bond scission of adsorbed CH3C(CH2)(CH3)N that gives CH3C(CH2)CH3* and N* on molybdenum (111)
functional: harmonic transition-state theory on RPBE//rev-vdW-DF2
log10 of the rate constant of the forward reaction in s⁻¹ at 200 °C: 9.7
log10 of the rate constant of the forward reaction in s⁻¹ at 300 °C: 10.4
log10 of the rate constant of the forward reaction in s⁻¹ at 400 °C: 10.8
log10 of the reverse rate constant in s⁻¹ at 300 °C, per site at unit coverages: 3.9

bond scission of adsorbed CH3CH(CH3)CH(CH3)CH3 that gives CH3CH(CH3)C(CH3)CH3* and H* on ruthenium (10-11)
functional: harmonic transition-state theory on rev-vdW-DF2
remark: this method missed its lab check on barriers
log10 of the rate constant of the forward reaction in s⁻¹ at 200 °C: 5.2
log10 of the rate constant of the forward reaction in s⁻¹ at 300 °C: 6.4
log10 of the rate constant of the forward reaction in s⁻¹ at 400 °C: 7.3
log10 of the reverse rate constant in s⁻¹ at 300 °C, per site at unit coverages: 5.3
log₁₀ of the surface reaction probability per collision from the gas phase at 300 °C: -2.9

bond scission of adsorbed HCN that gives CN* and H* on rhodium (111)
functional: harmonic transition-state theory on RPBE//rev-vdW-DF2
log10 of the rate constant of the forward reaction in s⁻¹ at 200 °C: 5.9
log10 of the rate constant of the forward reaction in s⁻¹ at 300 °C: 7.3
log10 of the rate constant of the forward reaction in s⁻¹ at 400 °C: 8.4
log10 of the reverse rate constant in s⁻¹ at 300 °C, per site at unit coverages: 6.1
log₁₀ of the surface reaction probability per collision from the gas phase at 300 °C: -2.8